Calculated properties

When a Zn_Al center in monoclinic Ca₃Al₂Si₂ (C2/m) (site fraction 1/10) is calculated with r2SCAN, the substitution energy is -0.06 eV.
When the (100) surface of GeO2 (Pna21) (5.2 Å film) is calculated with PBEsol, the surface energy is 0.60 J/m2.
We ran SevenNet-l3i5 (machine-learned potential) on an Ag_Pb center in tetragonal PtPb₂ (I4/mcm) (site fraction 1/16) and found that its substitution energy is 0.26 eV.
When a Fe_Ni center in tetragonal Ti₂NiB₂ (P4/mbm) (site fraction 1/8) is calculated with r2SCAN, the substitution energy is 0.28 eV.
We ran MACE-MPA-0 (machine-learned potential) on a V_Ti⁰ center (site 1 of 3) in monoclinic NbTi₃O₈ (Cm) (36 atoms per supercell, pure elements as reference) and found that its formation energy is 5.36 eV.
When orthorhombic La₃ScO₆ (Amm2) is calculated with PBEsol, the volume is 15.3 Å³/atom.
We ran v2-sregTM on rhombohedral Y₈Si₃PTe₄ (R3̄m) and found that its density of states within about 0.4 eV of the Fermi level is 0.217 states/eV per atom.
We ran LDA on rhombohedral La₆Rh₂CoPt (R3) and found that its density of states within about 0.4 eV of the Fermi level is 0.740 states/eV per atom.
We ran r2SCAN on rhombohedral W₄C₃ (112̄0) (R3̄m) (7.5 Å thick) and found that its mean distance to the nearest neighbour is 2.077 Å, its distance between the film's outermost nuclei is 6.386 Å and its shortest distance between two atoms is 2.009 Å.
When the (010) surface of NbVMo2B4 (Amm2) (4.7 Å film) is calculated with HSE06, the calculated band gap is 0.00 eV.
We ran r2SCAN on tetragonal La₂PdCu₃As₄ (P4̄m2) and found that its lattice constant a is 4.364 Å and its lattice constant c is 9.821 Å.
We ran r²SCAN+SOC on a Bi_Sb center in orthorhombic GaAl₂P₂Sb (Imm2) (site fraction 1/5) (remark: doubtful: it includes the strain energy of another functional's geometry) and found that its substitution energy is 0.77 eV.
We ran r2SCAN on orthorhombic Ba₃Au₃Ag₂ (010) (Cmcm) (11.6 Å thick) and found that its density of states within about 0.2 eV of the Fermi level is 0.469 states/eV per atom.
When tetragonal SrCaGe (P4/nmm) is calculated with PBEsol, the elastic Debye temperature is 246.0 K.
We ran PBEsol+D3(BJ) on monoclinic AgIBr₂ (100) (C2/m) (11.0 Å thick) (remark: doubtful: it includes the strain energy of another functional's geometry) and found that its surface energy is 0.27 J/m2.
When a v_Si⁰ center (next to 4 Si, 2 Ti and 2 V) in orthorhombic ZrTi₂VSi₈ (Amm2) (cell size N_atoms = 36) is calculated with r2SCAN, the mean outward shift of the defect site's first shell of neighbours is -0.028 Å and the largest shift of a host atom is 0.190 Å.
When the (101) surface of Ru4NiAl5 (P4/mmm) (11.7 Å film) is calculated with BEEF-vdW (remark: doubtful: it includes the strain energy of another functional's geometry), the surface energy is 2.68 J/m2.
We ran r2SCAN on monoclinic Cd₂HgSeTe₂ (Cm) and found that its mean electron effective mass is 0.05 m_e.
When trigonal Nb₂W₃Mo₄ (P3̄m1) is calculated with PBEsol, the elastic constant C33 is 389.5 GPa, the elastic constant C44 is 144.2 GPa, the Poisson's ratio (Hill average) is 0.304, the longitudinal speed of sound in a polycrystal is 5.787 km/s, the transverse speed of sound in a polycrystal is 3.073 km/s and the elastic Debye temperature is 406.9 K.
We ran HSE06 on Pb13SbSn2S16 (P1) (remark: doubtful) and found that its largest spin moment on one atom is 0.001 μB.
When monoclinic ordered In₀.₆Ga₀.₄P₀.₈Sb₀.₂ (010) (Cm) (8.2 Å thick) is calculated with r²SCAN+D3(BJ)-ATM, the electron affinity is 3.88 eV.
We ran PBEsol on tetragonal ordered Cs₀.₂Rb₀.₈Br (I4/mmm) and found that its bulk modulus is 13 GPa.
When tetragonal Co₂NiAl₃ (110) (P4/mmm) (8.0 Å thick) is calculated with r2SCAN, the mean distance to the nearest neighbour is 2.409 Å, the distance between the film's outermost nuclei is 6.220 Å and the shortest distance between two atoms is 2.357 Å.
We ran HISS on rhombohedral Mg₄PtSi₂ (112̄0) (R3̄m) (4.4 Å thick) and found that its calculated band gap is 0.00 eV.